1. LaSiGeNbO8 in I-4m2: WC (remark: doubtful: it includes the strain energy of another functional's geometry) ΔE<sub>mix</sub> vs. I-4m2 LaSi<sub>2</sub>NbO<sub>8</sub> and I-4m2 LaGe<sub>2</sub>NbO<sub>8</sub> 12.26 meV/atom